Computed values

[r2SCAN] Pd5ZnSi (space group P4/mmm): unscreened free-electron (Drude) plasma energy = 5.61 eV, minimum principal-axis bare plasma energy ħω_p,min = 5.42 eV, Q_LSP (−ε′/ε″) at 633 nm = 0.21, solar absorptance at zero transmittance = 38 %, daylight transmittance of a 10 nm film = 23 %, spectral width of the hyperbolic regime = 0.00 eV
[r2SCAN] CrThB4 (space group Pbam): L* = 72, CIELAB a* = -1, b* value = 3, CIELAB chroma C* = 3
[r2SCAN] GaZnRuNi (space group F-43m): atomic volume = 12.6 Å³/atom
[HSE06] Cu2BaO2 (space group I4_1/amd): computed band gap = 2.58 eV